First-principles data

GaMgNiSr (R3m), lanthanum substituting for strontium, 1/8 substitution / r2SCAN+SOC (remark: doubtful: it includes the strain energy of another functional's geometry) / ΔE_sub -0.19 eV
Ca5P2Sb (Fmmm), carbon substituting for phosphorus, 1/8 substitution / r²SCAN / ΔE_sub 4.23 eV
brownmillerite In2O5Sr2 (Ima2), aluminum substituting for indium (6-fold site), 1/8 substitution / SevenNet-0 (machine-learned potential) / ΔE_sub -3.26 eV
GST-124 (GeSb2Te4) (R3m), indium substituting for antimony (site 2 of 2), 1/8 substitution / mBEEF (remark: doubtful: it includes the strain energy of another functional's geometry) / ΔE_sub -0.46 eV
Ca3Ge4Pt2Rh2 (C2/m), tin substituting for germanium (3-fold site), 1/12 substitution / r2SCAN+SOC (remark: doubtful: it includes the strain energy of another functional's geometry) / ΔE_sub 0.49 eV
germanium-III, gold on a lattice site (site 1 of 2), 1/48 substitution / HSE (remark: doubtful: it includes the strain energy of another functional's geometry) / ΔE_sub 1.37 eV
B4NiZr (Cmmm), platinum substituting for nickel, 1/4 substitution / SevenNet-0 (machine-learned potential) / ΔE_sub 1.16 eV
MoIr3 (P63/mmc), Be substituting for Ir, 1 in 18 / GGA-PBEsol / ΔE_sub 0.63 eV
AuPt4Sn (P21/m), aluminum substituting for platinum (next to 1 Au, 10 Pt and 1 Sn), 1/16 substitution / DFT-LDA (remark: doubtful: it includes the strain energy of another functional's geometry) / ΔE_sub -2.13 eV
GaNbZr (I4/mmm), aluminum substituting for gallium, 1/10 substitution / BEEF-vdW (remark: doubtful: it includes the strain energy of another functional's geometry) / ΔE_sub 0.37 eV
LiIrGa2 (Fm-3m), Si substituting for Ga, 1 in 16 / vdW-DF-C09 (remark: doubtful: it includes the strain energy of another functional's geometry) / ΔE_sub -0.10 eV
TaMoC2 (P3), Zr substituting for Ta (site 1 of 3), 1 in 9 / MS-B86bl (remark: doubtful: it includes the strain energy of another functional's geometry) / ΔE_sub 0.53 eV
IrYZn (P31m), cadmium substituting for zinc, 1/9 substitution / GGA-PBEsol / ΔE_sub 0.41 eV
Sc9In3N2 (P-3m1), Pb substituting for In (site 2 of 2), 1 in 6 / PET-OMat-S (machine-learned potential) / ΔE_sub 0.24 eV
Lu2MnSe4 (I41/amd), Zr substituting for Lu, 1 in 8 / GGA-PBEsol / ΔE_sub 1.31 eV
BaInMgSr (F-43m), silver substituting for magnesium, 1/8 substitution / rMS-RPBEl (remark: doubtful: it includes the strain energy of another functional's geometry) / ΔE_sub -0.22 eV